At the GGA-PBEsol level, the band of the Si-O stretch of O bonded to Ru and Si (the higher in wavenumber of 2 such; one mode per cell) at the reacting site after the step O-H* + O-Ru(C5H5)* → (O)2Ru* + CpH (earlier: RuCp2 binds at O-H and loses Cp as CpH) on SiO$_{2}$ (amorphous, surface OH: 4.1 nm⁻²) (A$_{cell}$ = 1.5 nm²) (remark: not checked against measurements; one small patch, and a learned potential made the glass; the product may have lower forms) shows an IR intensity per cell from the dynamic dipole normal to the surface of 120 km/mol.